[r2SCAN] ruthenium(IV) oxide (space group No. 136), rutile-type, [010] shear of (001) planes, otherwise stress-free: d_min(Ru–O) at peak stress (neighbor pairs of the unstrained lattice) = 1.92 angstrom, longest Ru-O distance at maximum stress among pairs that are neighbours in the undeformed lattice = 2.09 angstrom